DFT results

formula, symmetry, case, theory, remark, ZPE-uncorrected E_bind(Br_i–vacancy) with attraction taken as positive [eV], interstitial Br–vacancy binding energy including zero-point energy (positive = attractive) [eV]
TiSi2, Fddd, "Br trapped at a vacancy of Ti, Br next to 4 Ti and 10 Si, one Si atom moved from its own site to a site of Ti", r2SCAN meta-GGA, not checked against measurements, 2.52, 2.52